First-principles data

Formula	Symmetry	Method	Remark	E_f [eV per atom]
Hf3TiS8	P2/m	DFT (LDA)	doubtful: it includes the strain energy of another functional's geometry	-1.74